First-principles data

- amorphous In-Ga-O with In:Ga = 3:1, O atom (neighbours Ga at 1.86 Å (which has 4 O), In at 2.05 Å (4 O), In at 2.37 Å (6 O); 2.42 Å from the defect) at an O vacancy (charge 0; the missing O was bonded to 2 In and 1 Ga; nearest metals In at 1.6 Å, Ga at 1.6 Å, In at 2.3 Å, In at 3.2 Å and Ga at 3.5 Å), 1 eV broadening, energy scale calibrated to ZnO's measured peak: r²SCAN with a full core hole (remark: such values missed their lab check; a learned potential made the glass) O K-edge XANES onset energy at σ = 0.25 Mb 530.89 eV, centre of gravity of the oxygen K-edge X-ray absorption spectrum over 528–548 eV 538.45 eV, O K-edge XAS peak position (1st of 4 peaks) 531.8 eV, O K-edge XAS peak position (peak 2 of 4) 534.1 eV, photon energy at the 3rd of 4 O K-edge absorption maxima 537.3 eV, O K-edge XANES peak energy (peak 4 of 4) 540.4 eV